DFT results

PBE0-D3(BJ)//ωB97X-D3(BJ) gives the gas-phase dissociation Ir(EtCp)(C2H4) → Ir(C2H4) + EtCp (remark: not checked against measurements) a bond dissociation energy (BDE) at 0 K of 3.97 eV. CCSD(T)//ωB97X-D3(BJ) gives the gas-phase dissociation SiMe2I2 → SiMeI2 + CH3 (remark: not checked against measurements) a bond dissociation energy (BDE) at 0 K of 3.77 eV. PBE0-D3(BJ)//ωB97X-D3(BJ) gives the gas-phase dissociation Si(nPr)F3 → Si(nPr)F2 + F (remark: not checked against measurements) a bond dissociation energy (BDE) at 0 K of 6.78 eV. r²SCAN-D4//ωB97X-D3(BJ) predicts that the gas-phase dissociation Ta(SiH3)F4 → Ta(SiH3)F3 + F (remark: not checked against measurements) has a bond dissociation energy (BDE) at 0 K of 6.09 eV. ωB97M-V//ωB97X-D3(BJ) gives the reaction YCl3(g) → YCl2(g) + Cl(g) (remark: not checked against measurements) a bond dissociation energy (BDE) at 0 K of 5.35 eV. PBE0-D3(BJ)//ωB97X-D3(BJ) predicts that the gas-phase dissociation MoCp(OMe)2 → Mo(OMe)2 + Cp (remark: not checked against measurements; a ground state's spin is unsure) has a bond dissociation energy (BDE) at 0 K of 3.79 eV. ωB97M-V//ωB97X-D3(BJ) gives the gas-phase dissociation RuCpEt(CO) → RuCp(CO) + C2H5 (remark: not checked against measurements) a bond dissociation energy (BDE) at 0 K of 2.96 eV. ωB97M-V//ωB97X-D3(BJ) predicts that the reaction RuH2Cl2(g) → RuHCl2(g) + H(g) (remark: not checked against measurements) has a bond dissociation energy (BDE) at 0 K of 2.37 eV. B2GP-PLYP-D3(BJ)//ωB97X-D3(BJ) gives the gas-phase dissociation RuHF3 → RuHF2 + F (remark: not checked against measurements; a ground state's spin is unsure) a bond dissociation energy (BDE) at 0 K of 3.12 eV. B2GP-PLYP-D3(BJ)//ωB97X-D3(BJ) gives the gas-phase dissociation ZnEt2(NH3) → ZnEt(NH3) + C2H5 (remark: not checked against measurements) a bond dissociation energy (BDE) at 0 K of 2.83 eV. B2GP-PLYP-D3(BJ)//ωB97X-D3(BJ) predicts that the gas-phase dissociation ZrCl2(NEtMe) → ZrCl2 + NEtMe (remark: not checked against measurements) has a bond dissociation energy (BDE) at 0 K of 4.22 eV. r²SCAN-D4//ωB97X-D3(BJ) predicts that the reaction BHF(g) → BF(g) + H(g) (remark: not checked against measurements) has a bond dissociation energy (BDE) at 0 K of 2.37 eV.